We ran r2SCAN on r2SCAN+rVV10 geometries on a C atom (in C5H12CuNO; bonded to 3 H and C) of the adsorbed product of the step O-H* + Cu(dmap)2 → O-Cu(dmap)* + Hdmap (dmap = 1-dimethylamino-2-propoxo) on hydroxylated α-cristobalite SiO₂(101) (single silanols, 4.9 OH/nm²) (at a coverage of 0.61/nm²) (remark: the product may have lower forms) and found that its ground-state Bader charge of C is -0.01 e, its QTAIM charge of C in the presence of the core hole, including the hole's charge is -1.12 e and its core-hole-induced increase in the adsorbate's Bader electron count (overestimates CT) is 0.10.